{"compound": "amorphous Si59Al24Sr17 oxide", "method": "r²SCAN", "remark": "a learned potential made the glass", "static dielectric constant": 6.11}
{"compound": "non-crystalline In0.71Si0.24Sn0.05O1.645", "method": "r²SCAN", "remark": "a learned potential made the glass", "static dielectric constant": 12.0}
{"compound": "non-crystalline Ti0.65Sr0.28Y0.07O1.685", "method": "r²SCAN", "remark": "a learned potential made the glass", "static dielectric constant": 19.2}
{"compound": "amorphous In85Zn15 oxide", "method": "r²SCAN", "remark": "a learned potential made the glass", "static dielectric constant": 15.1}